ωB97X-D3(BJ) run on the transition state of the gas-phase protolysis W(CH3)6 + HCOOH → W(HCOO)(CH3)5 + CH4, singlet path finished: bond-breaking W···C distance = 2.44 Å, Mayer bond order of the breaking W–C bond = 0.67, bond-breaking H···O distance = 1.20 Å, Mayer bond order of the breaking H–O bond = 0.50, r_W–O (forming bond) = 2.24 Å, MBO(W···O) for the bond being formed = 0.47